Computed values

When Zr<sub>2</sub>Fe<sub>4</sub>SnC (P4/mmm) is calculated with DFT-PBE, the theoretical band-gap energy is 0.00 eV.
When BeSe (F-43m) is measured, the smallest direct gap is 5.5 eV (zincblende, direct gap at zone centre). We ran hybrid DFT (HSE06) on zinc blende BeSe (F-43m) and found that its theoretical direct gap E<sub>g</sub>,dir is 5.349 eV.
When SnGeSi<sub>6</sub> (P-42m) (P = 0.5 GPa) is calculated with GFN1-xTB (tight binding), the atomic volume is 23.2 Å³/atom.
When LaScO3 (P3m1) is calculated with DFT-PBEsol, the E<sub>form</sub> is -3.44 eV/atom.